Cs2HgSiTe4 in C2
functional: r2SCAN+rVV10
E_form: -0.67 eV atom⁻¹